| formula | space group | system | theory | shortest interatomic distance d(Ta–Ta) at the highest stress for pairs that were neighbours before straining [Å] | longest Ta–Ta bond length at peak stress (bonds as defined in the unstrained crystal) [Å] |
|---|---|---|---|---|---|
| Ta | Im-3m | under a constant hydrostatic pressure of 4 GPa, in tension along [100], other stresses relaxed, stress and strain counted from the hydrostatic state | r2SCAN meta-GGA | 2.91 | 3.82 |